Computed values

## Fe3Ni2 (space group P4/mmm, tetragonal), -0.8% uniaxial deformation along [100]
DFT-r2SCAN results
density of states within about 0.2 eV of the Fermi level: 0.642 states/eV per atom
spin polarisation near the Fermi level: -60.24 %
largest spin moment on one atom: 2.952 μB
energy relative to the unstrained cell: 0.591 meV/atom
uniaxial stress, positive in tension: -2.372 GPa
observed: unstrained Fe0.6Ni0.4 (alloy, Fm-3m): ordered moment 2.44 μB (polycrystal, for Fe, 298 K, disordered, neutron scattering)